Simulation summary

CdCu₂GeTe₂S₂ in C2, #5 by HSE06 hybrid DFT => calculated bandgap energy 1.08 eV
(0001)-oriented PbTaZr₂LuC₃ surface in P-6m2, #187 by r2SCAN meta-GGA => surface energy per unit area 1.46 J/m²
ordered Hf₂.₅Zr₀.₅S₄ in Pm, #6 by r2SCAN meta-GGA => E_f -1.71 eV per atom
Ti₈Hf₄Pd₃AgS₂₄ in P-31m, #162 by r2SCAN meta-GGA => E_f -1.42 eV per atom
MgIr2 in P63/mmc by r2SCAN meta-GGA => rigidity modulus 63 GPa, modulus of elasticity 173 GPa
Sn₂La₂BaSe in Pmmn, #59 by r2SCAN+rVV10 => bulk modulus B 53 GPa
potassium bismuthate in R-3, #148 by r2SCAN+rVV10 => average volume per atom 16.8 Å³/atom
PbVNi₂ in Pmmn, #59 by r2SCAN meta-GGA => average volume per atom 16.9 Å³/atom
(230)-oriented ordered ZnSn₀.₅Si₀.₅N₂ surface in Pc, #7 by r2SCAN+rVV10 (remark: may be polar) => surface energy per unit area 2.12 J/m²
LiVO₄H₂ in P2₁, #4 by HSE06 hybrid DFT => calculated minimum direct energy gap 5.43 eV
BaHgCd2ZnTe5 in P212121 by r2SCAN+rVV10 => magnetic moment 0.00 μB/atom
LuLi₃N₂ in Ia-3, #206 by r2SCAN meta-GGA => mass per unit volume 5.52 g/cc, ΔE vs. competing phases -17 meV atom⁻¹, atomisation energy per atom 4.11 eV per atom
B₅C₂N₅ in P2/c, #13 by r2SCAN meta-GGA => average volume per atom 9.4 Å³/atom
IrReSi₂ in Fm-3m, #225 by r2SCAN meta-GGA => E_f -0.38 eV per atom
(20-1)-oriented Ga₃RuDy₃ surface in C2/m, #12 by r2SCAN meta-GGA => surface energy per unit area 0.91 J/m²
AgTe in F-43m by r2SCAN meta-GGA => E_f 0.08 eV per atom
TiFe₂BiLa₂Ca₂CsO₁₂ in P-1, #2 by r2SCAN meta-GGA (remark: the magnetic order is undecided) => maximum magnetic moment on an individual atom 3.86 μB, Js 0.19 T, magnetic energy difference ΔE = E_other − EFM (lowest-energy other order) -164 meV per magnetic atom
Ti2WO in P63/mmc by a learned potential, on a structure that the potential relaxed and DFT didn't => V_MLIP (MLIP-relaxed geometry, not DFT-relaxed) 13.01 Å³/atom, ΔEf with both energy and relaxation from an ML potential instead of DFT -1.292 eV per atom, energy relative to competing phases from a machine-learning potential, on a geometry optimized with the potential but not with DFT 178 meV atom⁻¹
CaMnB₂O₆ in R-3, #148 by HSE06 hybrid DFT => E_f -2.45 eV per atom
(001)-oriented Tc₂Si surface in I4/mmm, #139 by r2SCAN meta-GGA => E_vac − EF 4.92 eV
(102)-oriented Ga₃NiCu₄Te₈ surface in P-4, #81, slab: large by r2SCAN meta-GGA => E_ads(H) from r2SCAN 0.14 eV, ΔE_CO* (r2SCAN) -1.07 eV, atomic hydrogen adsorption energy minus CO adsorption energy from the r²SCAN meta-GGA 1.20 eV
Al4SbAs3 in P63mc by r2SCAN+rVV10 => magnetic moment 0.00 μB/atom
Al₉Co₁₀Mn in P1, #1 by r2SCAN meta-GGA => bulk modulus B 167 GPa
Ga₃Mg₃LiTe₈ in P-4, #81 by r2SCAN meta-GGA => magnetic moment 0.00 μB/atom
rock-salt titanium(III) nitride by DFT-LDA => mass per unit volume 5.66 g/cc, ΔE vs. competing phases -85 meV atom⁻¹, DOS at the Fermi level 0.39 per eV per atom; vs observed: density = 5.44 g/cm³ (cubic, theoretical density)
CsMoTcO7 in Cmc21, (010) surface by r2SCAN+U+rVV10 => ionisation energy 7.02 eV
W₁₂GaY₁₁O₄₈ in Cm, #8 by r2SCAN+U (remark: the magnetic order is undecided) => magnetic moment 0.17 μB/atom
zinc germanium diphosphide in R3m, #160 by r2SCAN+rVV10 => rigidity modulus 43 GPa, modulus of elasticity 110 GPa
ZnBeP₄ in Pbca, #61 by HSE06 hybrid DFT => calculated minimum direct energy gap 1.81 eV
Na3Ru4O12 in R-3 by r2SCAN meta-GGA => maximum magnetic moment on an individual atom 1.18 μB, Js 0.00 T, magnitude of the spin polarisation of the Fermi-level density of states 14 %
NaAgAl₂(CO₃)₂(OH)₄ in C2/m, #12 by DD-r2SCANH with spin-orbit coupling => calculated bandgap energy 7.44 eV
nickelous oxide in I4/m, #87 by r2SCAN+U => maximum magnetic moment on an individual atom 1.58 μB, Js 0.00 T, magnetic energy difference ΔE = E_other − EFM (lowest-energy other order) -68 meV per magnetic atom; vs observed: NiO (Fm-3m): ordered moment = 1.8 μB (for Ni, neutron diffraction)